A lanthanum-for-carbon substitution in 3C-CSi (charge +3, La relaxed off the site, no free-carrier scattering) was studied in HSE06 (partly with r2SCAN force constants) + T-matrix and Boltzmann transport (remark: the same calculation in r2SCAN missed its lab check on dopants that give free carriers; the defect's scattering is probably a little low; may not be converged in the phonon mesh; from a small supercell, whose images affect the defect strongly), where its κ$_L$ at 300 K with 1 × 10¹⁷ defects/cm³ equals 535 W m-1 K-1, its lattice thermal conductivity κ$_L$ (300 K, 1e18 defects/cm³) equals 496 W m-1 K-1, its lattice thermal conductivity (LTC) with 1 × 10^19 defects/cm^3 at T = 300 K equals 342 W m-1 K-1 and its lattice thermal conductivity (LTC) with 1 × 10^20 defects/cm^3 at T = 300 K equals 130 W m-1 K-1.